First-principles data

Ta5V5Ru2 intermetallic (Pmmm), (1+1) SL | optB86b-vdW | density of states within about 0.4 eV of the Fermi level 0.962 states/eV per atom
D019 WIr3 (P63/mmc) | mTASK | density of states within about 0.4 eV of the Fermi level 0.516 states/eV per atom
WMoRu2 (P4/mmm) | PBEsol | calculated band gap 0.00 eV
copper aluminum gallium telluride Cu2AlGaTe4 (Pc), (2+2) SL | HSE06 | mean electron effective mass 0.14 m_e
Hf4MnFeIr2 intermetallic (P4/mmm), (1+1) SL | LAK | volume 17.1 Å³/atom
NbSeS (R3m), (1+1) SL | r2SCAN+D3(BJ) | volume 20.6 Å³/atom
Cu2Sn intermetallic (Pnma) | MS-B86bl | density of states within about 0.4 eV of the Fermi level 0.300 states/eV per atom
iridium germanide IrGe (Pnma) | MGGAC | density of states within about 0.4 eV of the Fermi level 0.469 states/eV per atom
Hf2Sn2S7Te (Cm) | LDA | density of states within about 0.4 eV of the Fermi level 0.152 states/eV per atom
Hf2Zr2C (P4/mmm), 1 + 1 superlattice | PET-OMAD-S (machine-learned potential) | bulk modulus 128 GPa
MnP-type PdSi (Pnma) | SCAN | density of states within about 0.4 eV of the Fermi level 0.256 states/eV per atom
NbS2H, free-standing 2D crystal | PBEsol+DMFT | calculated band gap 2.45 eV